Computed values

intermetallic Mg₁₄BeAl (P4/mmm)
functional: r2SCAN
shear modulus of elasticity: 18 GPa
E-modulus: 47 GPa